According to r2SCAN+rVV10, the reaction aniline → NHPh* + H* (by N-H scission, opening one of the surface's Si-O bonds) on dried non-crystalline SiO₂ featuring exposed, strained Si sites and free OH groups at an areal density of 1.4 nm⁻² (1.45 nm² cell) (remark: this method missed its lab check on barriers; one patch of a glass that a learned potential made; the slab has a lower form) has an E_TS − E_IS, with the adsorbed state as initial state (IS) of 0.67 eV and an E_TS relative to the separated reactants of -1.11 eV.
At the rev-vdW-DF2//r2SCAN+rVV10 level, the reaction Si-H* + GeCl4 → Si-GeCl3* + HCl on H/Si(100)-(2×1) at one H per dimer atom (1.18 nm² cell) (remark: r2SCAN+rVV10 missed its lab check on barriers; other bonds change too) shows an E_TS − E_IS, with the adsorbed state as initial state (IS) of 1.45 eV and an E_TS relative to the separated reactants of 1.14 eV.